Simulation summary

RPBE//rev-vdW-DF2 gives CHCC(C)CC(a) → CCCC(a) + CHC(a) on the ruthenium (10-11) surface (remark: not checked against measurements) a reaction energy (each species adsorbed separately) of -0.31 eV.

optB88-vdW//r²SCAN+rVV10 predicts that the reaction O-H* + Hf(NMe2)4 → O-Hf(NMe2)3* + HNMe2 (Hf(NMe2)4 = tetrakis(dimethylamido)hafnium) at a full inhibitor layer of HCOOH (bound by HCOOH + OH* → CHO2* + H2O; 4.1 per nm²), less one molecule per cell, on amorphous SiO2 with 4.1 OH/nm² (1.45 nm² cell) (remark: not checked against measurements; one patch of a glass that a learned potential made; the slab has a lower form) has a reaction energy (from the separated reactants to the adsorbed products) of -2.25 eV and a reaction energy (from the separated reactants to the separated products) of -1.72 eV.